Q: What does MACE-MPA-0 (machine-learned potential) give for CaPbS2 in R-3m?
A: The shear modulus (VRH average) is 32.23 GPa, the aggregate Young's modulus Y (VRH) is 80.68 GPa, the single-crystal elastic constant C11 is 92.82 GPa, the single-crystal elastic constant C12 is 28.17 GPa, the single-crystal elastic constant C13 is 38.03 GPa and the single-crystal elastic constant C33 is 93.59 GPa.